Calculations on Co at the (10-13)[1-210] symmetric tilt grain boundary in hcp Ru (substituting for Ru, 4.5 solute atoms per nm²) with r2SCAN + Landauer transport (remark: this method missed its lab check on pure metals' clean boundaries; the functionals differ widely on the added resistance; what a magnetic solute adds depends strongly on the functional; the functionals differ on the solute's moment; may not be converged) yield a solute-induced increase in specific grain boundary resistance of 0.078 fΩ m², a specific resistance (resistance × area) of 0.397 fΩ m², a 1 − T̄ (T̄ = mean electron transmission probability) of 41.1 % and a Landauer–Büttiker conductance per unit area of 1.036 ×10¹⁵ S/m².
With PBEsol + Landauer transport, we obtain for aluminum at the (001) twist boundary (Σ5) of fcc copper (substituting for Cu, 3.13 solute atoms per nm²) (remark: the same calculation in r2SCAN missed its lab check on pure metals' clean boundaries; may not be converged) a solute-induced increase in specific grain boundary resistance of 0.036 fΩ m², a specific resistance (resistance × area) of 0.197 fΩ m², a 1 − T̄ (T̄ = mean electron transmission probability) of 17.9 % and a Landauer–Büttiker conductance per unit area of 0.9115 ×10¹⁵ S/m².
With LAK + Landauer transport, we obtain for Ni_Al substitution at the Σ3 (112)[1-10] STGB in CsCl-type NiAl (2.49 solute atoms per nm²) (remark: the same calculation in r2SCAN missed its lab check on pure metals' clean boundaries; may not be converged) a solute-induced increase in specific grain boundary resistance of 0.077 fΩ m², a specific resistance (resistance × area) of 0.383 fΩ m², a 1 − T̄ (T̄ = mean electron transmission probability) of 28.6 % and a Landauer–Büttiker conductance per unit area of 0.7462 ×10¹⁵ S/m².
Calculations on Co substituting for Ru at the Σ3 (112)[1-10] symmetric tilt grain boundary in CsCl-type RuAl (4.59 solute atoms per nm²) with r2SCAN + Landauer transport (remark: this method missed its lab check on pure metals' clean boundaries; the solute changed the boundary's structure; what a magnetic solute adds depends strongly on the functional; may not be converged) yield a solute-induced increase in specific grain boundary resistance of 0.756 fΩ m², a specific resistance (resistance × area) of 1.41 fΩ m², a 1 − T̄ (T̄ = mean electron transmission probability) of 65.9 % and a Landauer–Büttiker conductance per unit area of 0.4667 ×10¹⁵ S/m².
With r2SCAN + Landauer transport, we obtain for interstitial carbon impurity at the Σ17 asymmetric grain boundary (1 -5 5)/(-7 -1 1) in body-centred cubic molybdenum, misorientation angle 61.9° (site ranked 3 of 64 from the most stable by a learned potential, 0.71 solute atoms per nm²) (remark: this method missed its lab check on pure metals' clean boundaries) a solute-induced increase in specific grain boundary resistance of -0.025 fΩ m², a specific resistance (resistance × area) of 0.927 fΩ m², a mean electron reflection probability for incidence from the (1 -5 5) grain of 51.4 %, a mean electron reflection probability for incidence from the (-7 -1 1) grain of 54.0 % and a Landauer–Büttiker conductance per unit area of 0.5685 ×10¹⁵ S/m².
Calculations on aluminum at a Σ5 coincidence-site-lattice symmetric tilt boundary in fcc Rh, (310) plane and [001] tilt axis (substituting for Rh, 1.09 solute atoms per nm²) with PBEsol + Landauer transport (remark: the same calculation in r2SCAN missed its lab check on pure metals' clean boundaries; may not be converged) yield a solute-induced increase in specific grain boundary resistance of 0.016 fΩ m², a specific resistance (resistance × area) of 0.559 fΩ m², a 1 − T̄ (T̄ = mean electron transmission probability) of 56.8 % and a Landauer–Büttiker conductance per unit area of 1.016 ×10¹⁵ S/m².
Calculations on C at the Σ11 (113)[1-10] symmetric tilt grain boundary in fcc Ir (interstitial, 2.72 solute atoms per nm²) with r2SCAN + Landauer transport (remark: this method missed its lab check on pure metals' clean boundaries) yield a solute-induced increase in specific grain boundary resistance of 0.062 fΩ m², a specific resistance (resistance × area) of 0.348 fΩ m², a 1 − T̄ (T̄ = mean electron transmission probability) of 41.5 % and a Landauer–Büttiker conductance per unit area of 1.192 ×10¹⁵ S/m².
With r2SCAN + Landauer transport, we obtain for interstitial C at the asymmetric 61.9° grain boundary (1 -5 5)/(-7 -1 1) (Σ17) in fluorite CoSi2 (site ranked 35 of 107 from the most stable by a learned potential, 0.99 solute atoms per nm²) (remark: this method missed its lab check on pure metals' clean boundaries; it moved off that site as it relaxed; may depend on the cell's size; may not be converged) a solute-induced increase in specific grain boundary resistance of 0.31 fΩ m², a specific resistance (resistance × area) of 3.28 fΩ m², a mean electron reflection probability for incidence from the (1 -5 5) grain of 72.4 %, a mean electron reflection probability for incidence from the (-7 -1 1) grain of 72.1 % and a Landauer–Büttiker conductance per unit area of 0.2206 ×10¹⁵ S/m².
Calculations on interstitial N at the (011) twin boundary of C54-TiSi2 (3.53 solute atoms per nm², with a the shortest axis and c the longest) with LAK + Landauer transport (remark: the same calculation in r2SCAN missed its lab check on pure metals' clean boundaries) yield a solute-induced increase in specific grain boundary resistance of 0.811 fΩ m², a specific resistance (resistance × area) of 1.62 fΩ m², a 1 − T̄ (T̄ = mean electron transmission probability) of 50.0 % and a Landauer–Büttiker conductance per unit area of 0.3082 ×10¹⁵ S/m².
With LAK + Landauer transport, we obtain for P substituting for Sc at the Σ5 (210)[001] symmetric tilt grain boundary in L12 Al3Sc (2.68 solute atoms per nm²) (remark: the same calculation in r2SCAN missed its lab check on pure metals' clean boundaries; may not be converged) a solute-induced increase in specific grain boundary resistance of 0.37 fΩ m², a specific resistance (resistance × area) of 1.93 fΩ m², a 1 − T̄ (T̄ = mean electron transmission probability) of 52.6 % and a Landauer–Büttiker conductance per unit area of 0.2720 ×10¹⁵ S/m².
With r2SCAN + Landauer transport, we obtain for Zn on the Cu site at the (101)[010] symmetric tilt grain boundary of θ-CuAl2 (1.08 solute atoms per nm²) (remark: this method missed its lab check on pure metals' clean boundaries; a lower structure of the clean boundary exists; the solute hardly binds there; the solute's site lies off the boundary plane; may not be converged) a solute-induced increase in specific grain boundary resistance of 0.019 fΩ m², a specific resistance (resistance × area) of 0.688 fΩ m², a 1 − T̄ (T̄ = mean electron transmission probability) of 40.2 % and a Landauer–Büttiker conductance per unit area of 0.5841 ×10¹⁵ S/m².
Calculations on (110)-twinned MnP-type NiSi with Ni replaced by Mo at the twin boundary (1.47 solute atoms per nm²) with r2SCAN + Landauer transport (remark: this method missed its lab check on pure metals' clean boundaries; may not be converged) yield a solute-induced increase in specific grain boundary resistance of 0.43 fΩ m², a specific resistance (resistance × area) of 1.60 fΩ m², a 1 − T̄ (T̄ = mean electron transmission probability) of 49.2 % and a Landauer–Büttiker conductance per unit area of 0.3076 ×10¹⁵ S/m².